According to r²SCAN+rVV10, fluorinated anatase TiO2(001) (4.7 nm⁻² terminal F) after O→F exchange of 3.1 O nm⁻², 2 F per O (1.28 nm^2 surface supercell) (remark: a rebuilt layer, which a real surface needn't reach; from a provisional projection) has a mean F-Ti ICOHP (added F bonded to 2 Ti) of -3.30 eV and a mean F-Ti bond order ICOBI (added F bonded to 2 Ti) of 0.39.